| Compound | Space group | Theory | Remark | Formation energy from the elements [eV per atom] | experiment |
|---|---|---|---|---|---|
| yttrium indium nitride (Y3InN4) | I4/mmm | GGA-PBEsol | - | -1.32 | - |
| yttrium gallium aluminum nitride (YGa2AlN4) | I-4m2 | PET-OMAD-S (machine-learned potential) | - | -0.72 | - |
| ordered InP0.6As0.4 | R3m | PET-OMat-S (machine-learned potential) | - | -0.23 | - |
| strontium hafnium zirconium oxide (Sr2HfZrO6) | Pmm2 | GGA-PBE | doubtful: it includes the strain energy of another functional's geometry | -3.32 | - |
| titanium vanadium niobium oxide (TiV2NbO8) | Pmmm | RPBE | doubtful: it includes the strain energy of another functional's geometry | -2.40 | - |
| LiNbO3-type ZnSnO3 | R3c | PBE+D3 | doubtful: it includes the strain energy of another functional's geometry | -1.63 | - |
| VMoSe3Te | P3m1 | rev-vdW-DF2 | - | -0.58 | - |
| MoB2 (molybdenum diboride) | P6_3/mmc | r²SCAN | - | -0.34 | MoB2 (hexagonal, P6/mmm): formation enthalpy = -96.2 kJ/mol (298 K) |